Computed values

Ni4O(PO4)2 (space group P21/c) | r²SCAN+U | spin splitting between the valence band edges: 0.11 eV | energy of the other spin channel's band edge above the conduction band minimum: 0.37 eV
Na3Sc3PuS8 (space group R-3m) | r2SCAN meta-GGA | spin splitting between the valence band edges: 0.55 eV | energy of the other spin channel's band edge above the conduction band minimum: 1.06 eV
C17H15N2O2 (space group Cc) | r²SCAN+rVV10 | spin splitting between the valence band edges: 0.92 eV | energy of the other spin channel's band edge above the conduction band minimum: 1.28 eV
CeMoO4Br (space group Pc) | r²SCAN+U | spin splitting between the valence band edges: 0.81 eV | energy of the other spin channel's band edge above the conduction band minimum: 0.00 eV
Rb5Te2I2 (space group Cmce) | r²SCAN+rVV10 | spin splitting between the valence band edges: 0.59 eV | energy of the other spin channel's band edge above the conduction band minimum: 1.32 eV
RbBiMnCl6 (space group P-31c) | r²SCAN+U+rVV10 | spin splitting between the valence band edges: 0.37 eV | energy of the other spin channel's band edge above the conduction band minimum: 0.07 eV
C12H8Cl2CoN4S2 (space group P-1) | r²SCAN+rVV10 | spin splitting between the valence band edges: 0.33 eV | energy of the other spin channel's band edge above the conduction band minimum: 0.83 eV
C18H30Ni2O24Zn (space group C2) | r²SCAN+U+rVV10 | spin splitting between the valence band edges: 0.30 eV | energy of the other spin channel's band edge above the conduction band minimum: 0.00 eV
LiV(PO4)F (space group P-1) | r²SCAN+U | spin splitting between the valence band edges: 1.86 eV | energy of the other spin channel's band edge above the conduction band minimum: 1.28 eV
C12H20CoN6O8S2 (space group C2/m) | r²SCAN+rVV10 | spin splitting between the valence band edges: 0.83 eV | energy of the other spin channel's band edge above the conduction band minimum: 0.00 eV
C14H14Cl2CuN2O2 (space group P-1) | r²SCAN+rVV10 | spin splitting between the valence band edges: 0.04 eV | energy of the other spin channel's band edge above the conduction band minimum: 0.33 eV
Sr6UO8 (space group Fm-3m) | r²SCAN+U | spin splitting between the valence band edges: 3.03 eV | energy of the other spin channel's band edge above the conduction band minimum: 0.07 eV
RbSn2VF8 (space group P-1) | r²SCAN+U+rVV10 | spin splitting between the valence band edges: 0.54 eV | energy of the other spin channel's band edge above the conduction band minimum: 1.22 eV
CrSiTe3 (space group R-3) | r²SCAN+rVV10 | spin splitting between the valence band edges: 0.11 eV | energy of the other spin channel's band edge above the conduction band minimum: 0.35 eV
Ba2SrNp3N8 (space group R3m) | r2SCAN meta-GGA | spin splitting between the valence band edges: 0.02 eV | energy of the other spin channel's band edge above the conduction band minimum: 0.16 eV
RbZnUTe3 (space group P21/m) | r²SCAN+rVV10 | spin splitting between the valence band edges: 1.64 eV | energy of the other spin channel's band edge above the conduction band minimum: 0.07 eV
Ba7Fe7F34 (space group C2/m) | r²SCAN+U | spin splitting between the valence band edges: 1.71 eV | energy of the other spin channel's band edge above the conduction band minimum: 0.10 eV
C12H14Cu3N16O6 (space group P-1) | r²SCAN+rVV10 | spin splitting between the valence band edges: 0.18 eV | energy of the other spin channel's band edge above the conduction band minimum: 1.20 eV
Na2UPuBr8 (space group P2/m) | r²SCAN+U | spin splitting between the valence band edges: 2.18 eV | energy of the other spin channel's band edge above the conduction band minimum: 1.75 eV
Eu7H12Br2 (space group P-6) | r2SCAN meta-GGA | spin splitting between the valence band edges: 3.02 eV | energy of the other spin channel's band edge above the conduction band minimum: 0.62 eV
RbK2MnBr6 (space group P21/c) | r²SCAN+U+rVV10 | spin splitting between the valence band edges: 0.24 eV | energy of the other spin channel's band edge above the conduction band minimum: 2.93 eV
FrZnVP6O18 (space group P1) | r²SCAN+U | spin splitting between the valence band edges: 1.15 eV | energy of the other spin channel's band edge above the conduction band minimum: 1.24 eV
CuNb2O6 (space group C2) | r²SCAN+U | spin splitting between the valence band edges: 0.31 eV | energy of the other spin channel's band edge above the conduction band minimum: 1.03 eV
Li2NpPuF8 (space group I-4) | r²SCAN+U | spin splitting between the valence band edges: 0.40 eV | energy of the other spin channel's band edge above the conduction band minimum: 1.46 eV
Ag4CuF6 (space group P4/mnc) | r²SCAN+U | spin splitting between the valence band edges: 0.01 eV | energy of the other spin channel's band edge above the conduction band minimum: 0.11 eV
Rb7Fe2O8 (space group P21/c) | r²SCAN+U | spin splitting between the valence band edges: 0.71 eV | energy of the other spin channel's band edge above the conduction band minimum: 1.42 eV
OsOF5 (space group Pna21) | r²SCAN+rVV10 | spin splitting between the valence band edges: 2.03 eV | energy of the other spin channel's band edge above the conduction band minimum: 0.05 eV
TlGaPaCl6 (space group P-31c) | r²SCAN+rVV10 | spin splitting between the valence band edges: 1.76 eV | energy of the other spin channel's band edge above the conduction band minimum: 0.36 eV
Cs3U2SCl10 (space group I4/mmm) | r²SCAN+U | spin splitting between the valence band edges: 1.24 eV | energy of the other spin channel's band edge above the conduction band minimum: 1.00 eV
Sr2MnSbO6 (space group I4/m) | r²SCAN+U | spin splitting between the valence band edges: 1.21 eV | energy of the other spin channel's band edge above the conduction band minimum: 1.35 eV
Na2FeU2(C2O4)6·4H2O (space group P-1) | r²SCAN+U | spin splitting between the valence band edges: 0.54 eV | energy of the other spin channel's band edge above the conduction band minimum: 0.82 eV
Gd4VO4Se4 (space group C2/m) | r2SCAN meta-GGA | spin splitting between the valence band edges: 0.03 eV | energy of the other spin channel's band edge above the conduction band minimum: 0.55 eV